Simulation summary

According to r²SCAN, TiIr3 in R-3m has a mass density of 17.87 g/cm³, a cohesion energy of 6.78 eV per atom and a density of states at the Fermi level of 1.105 per eV per atom. At the r²SCAN+U level, Cu5FeRh6O13 (copper iron rhodium oxide) in P21, no. 4 shows a mass density of 6.90 g/cm³ and a decomposition energy ΔE_d (compound minus competing phases) of 25 meV per atom. According to r²SCAN+rVV10, FeTa2S6 (iron tantalum sulfide) in P-1, no. 2 (no spin) has a mass density of 5.92 g/cm³ and a cohesion energy of 5.41 eV per atom. According to r²SCAN, MoAl2 intermetallic in P6222, no. 180 (no spin) has a mass density of 5.46 g/cm³, a cohesion energy of 4.44 eV per atom and a density of states at the Fermi level of 0.637 per eV per atom.